Simulation summary

CoPtTe4 (space group P2/m)
functional: r2SCAN+rVV10
centre-to-centre layer separation in the crystal: 5.35 Å
shortest interlayer contact: 3.44 Å

(010) orthorhombic MoB surface, top layer Mo, then B
functional: DFT (r2SCAN)
mean in-plane tensile surface stress: 2.3 N/m